N out-diffusion at the stepped Ir(211) surface, 1.4 N/nm², most stable site at 2.15–4.3 Å depth → most stable site at depth ≤ 2.15 Å / r²SCAN+rVV10 + harmonic transition-state theory on rescaled rev-vdW-DF2 geometries and vibrations / lg(k/s⁻¹) at 200 °C -6.3 / lg(k/s⁻¹) at 300 °C -2.9 / lg(k/s⁻¹) at 400 °C -0.5
an isolated pair of neutral F and Cl atoms, lowest electronic state found / scalar-relativistic r²SCAN / energy difference ΔE between the second-lowest and lowest electronic configurations found at a separation of 0.4 Å 0.51 eV / energy difference ΔE between the second-lowest and lowest electronic configurations found at a separation of 0.45 Å 0.72 eV
zinc-blende AlP (F-43m), Ti on Al's site, charge +1, no free-carrier scattering, 1e20 defects/cm³ / PBEsol (partly with r²SCAN force constants) + T-matrix and Boltzmann transport (remark: the same calculation in r2SCAN missed its lab check on dopants that give free carriers) / average phonon-defect relaxation rate 1/τ at 1 THz, mass mismatch only 0.027 ns⁻¹ / average phonon-defect relaxation rate 1/τ at 1.5 THz, mass mismatch only 0.17 ns⁻¹ / average phonon-defect relaxation rate 1/τ at 2 THz, mass mismatch only 0.74 ns⁻¹ / average phonon-defect relaxation rate 1/τ at 3 THz, mass mismatch only 14 ns⁻¹ / average phonon-defect relaxation rate 1/τ at 4 THz, mass mismatch only 24 ns⁻¹ / average phonon-defect relaxation rate 1/τ at 6 THz, mass mismatch only 14 ns⁻¹
Si(100)-(2×1), with one H on each dimer atom, reaction Si-H* + SiH3Cl → Si-Cl* + SiH4, 1.18 nm² cell, gas at 10 Pa / transition-state theory on optB88-vdW//r²SCAN+rVV10 (remark: not checked against measurements) / log10 k_des (k_des in s⁻¹) for the gaseous product at 250 °C 12.7